Calculated properties

- CoIr₃ (I4/mmm, no. 139), same cell size and shape as CoPt₃: DFT-PBEsol (remark: doubtful) magnetocrystalline anisotropy (positive for an easy axis) -0.738 meV/atom, magnetocrystalline anisotropy per volume (positive for an easy axis) -8.416 MJ/m³
- Fe2CrCSn (P4/mmm), +2% biaxial strain in the (001) plane, other dimensions held: DFT-PBEsol (remark: doubtful) magnetocrystalline anisotropy (positive for an easy axis) 0.016 meV/atom, magnetocrystalline anisotropy per volume (positive for an easy axis) 0.212 MJ/m³
- MnFe4Co2Pt (I4/mmm): DFT-PBEsol (remark: doubtful) magnetocrystalline anisotropy (positive for an easy axis) 0.144 meV/atom, magnetocrystalline anisotropy per volume (positive for an easy axis) 1.949 MJ/m³
- 1T-VTe₂ (P-3m1, no. 164), +0.5% strain applied along the [0001] axis: rev-vdW-DF2 (remark: doubtful) magnetocrystalline anisotropy (positive for an easy axis) -0.204 meV/atom, magnetocrystalline anisotropy per volume (positive for an easy axis) -1.320 MJ/m³
- RuFeCu₄ (Pmmm, no. 47): DFT-PBEsol (remark: doubtful) magnetocrystalline anisotropy (positive for an easy axis) 0.006 meV/atom, magnetocrystalline anisotropy per volume (positive for an easy axis) 0.083 MJ/m³
- TiMn₂Fe₅ (I4/mmm, no. 139), pressurized to 5 GPa: DFT (LDA) (remark: doubtful) magnetocrystalline anisotropy (positive for an easy axis) 0.020 meV/atom, magnetocrystalline anisotropy per volume (positive for an easy axis) 0.313 MJ/m³, orbital moment of the most magnetic element 0.027 μB
- MnAlPb (P4/nmm, no. 129): DFT-PBEsol (remark: doubtful) magnetocrystalline anisotropy (positive for an easy axis) 0.339 meV/atom, magnetocrystalline anisotropy per volume (positive for an easy axis) 2.991 MJ/m³
- Fe₂Ir₂Co₂GaSi (P-4m2, no. 115): DFT (LDA) (remark: doubtful) magnetocrystalline anisotropy (positive for an easy axis) -0.313 meV/atom, magnetocrystalline anisotropy per volume (positive for an easy axis) -4.238 MJ/m³
- OsMn₂Al₃ (P4/mmm, no. 123): DFT-PBEsol (remark: doubtful) magnetocrystalline anisotropy (positive for an easy axis) -0.333 meV/atom, magnetocrystalline anisotropy per volume (positive for an easy axis) -4.133 MJ/m³
- Fe₄CoZn₅ (P4/mmm, no. 123): DFT-PBEsol (remark: doubtful) magnetocrystalline anisotropy (positive for an easy axis) -0.062 meV/atom
- TiMnIrPt (Pmmm): DFT (LDA) (remark: doubtful) magnetocrystalline anisotropy (positive for an easy axis) -0.038 meV/atom, magnetocrystalline anisotropy per volume (positive for an easy axis) -0.460 MJ/m³
- ZrMnPt2 (P4/mmm): WC (remark: doubtful) magnetocrystalline anisotropy (positive for an easy axis) 0.300 meV/atom, magnetocrystalline anisotropy per volume (positive for an easy axis) 3.086 MJ/m³
- Co₂AuCuN (P4/mmm, no. 123): DFT-PBEsol (remark: not the ground state; doubtful) magnetocrystalline anisotropy (positive for an easy axis) 0.037 meV/atom, magnetocrystalline anisotropy per volume (positive for an easy axis) 0.546 MJ/m³
- CoNi₃Se₄ (P-43m, no. 215), biaxial ε∥ = -1.5%, (110) plane: DFT-PBEsol (remark: doubtful: differences from other cells or methods may come from unequal k-meshes, smearings or other settings) magnetocrystalline anisotropy (positive for an easy axis) 0.001 meV/atom, magnetocrystalline anisotropy per volume (positive for an easy axis) 0.005 MJ/m³